{"formula": "Y5NiRh4", "sg": "P4/mmm, no. 123", "xc": "r2SCAN meta-GGA", "orbital-resolved DOS at E_F for Y 4d (eV⁻¹ per Y atom)": 0.35, "orbital-resolved DOS at E_F for Ni 3d (eV⁻¹ per Ni atom)": 0.58, "orbital-resolved DOS at E_F for Rh 4d (eV⁻¹ per Rh atom)": 0.39}
{"formula": "AuIn", "sg": "Pnma, no. 62", "xc": "r2SCAN meta-GGA", "orbital-resolved DOS at E_F for Au 5d (eV⁻¹ per Au atom)": 0.061, "orbital-resolved DOS at E_F for In 5s (eV⁻¹ per In atom)": 0.11, "orbital-resolved DOS at E_F for In 5p (eV⁻¹ per In atom)": 0.28}
{"formula": "VSbO2", "sg": "C2/m, no. 12", "xc": "r2SCAN+U", "orbital-resolved DOS at E_F for V 3d (eV⁻¹ per V atom)": 0.60, "orbital-resolved DOS at E_F for Sb 5s (eV⁻¹ per Sb atom)": 0.059, "orbital-resolved DOS at E_F for Sb 5p (eV⁻¹ per Sb atom)": 0.32, "orbital-resolved DOS at E_F for O 2p (eV⁻¹ per O atom)": 0.059}
{"formula": "Ba4PdAu2", "sg": "C2/m, no. 12", "xc": "r2SCAN meta-GGA", "orbital-resolved DOS at E_F for Ba 5d (eV⁻¹ per Ba atom)": 0.65, "orbital-resolved DOS at E_F for Pd 4d (eV⁻¹ per Pd atom)": 0.048, "orbital-resolved DOS at E_F for Au 5d (eV⁻¹ per Au atom)": 0.027}